First-principles data

## V_O + NH complex near the a-HfO₂/a-In₂O₃ interface, distance from interface 1 into the amorphous In₂O₃: 2.4 Å
r²SCAN results
remark: one site in one model; the glass itself may hold the carrier; the passivant doesn't stay bonded at the defect; the defect moves or rebonds away from this site; includes a wider rearrangement of the stack; the same calculation in HSE06 missed its lab check
(+6/+5) charge transition level above the VBM of amorphous In₂O₃: 0.18 eV
(+5/+3) charge transition level above the VBM of amorphous In₂O₃: 0.70 eV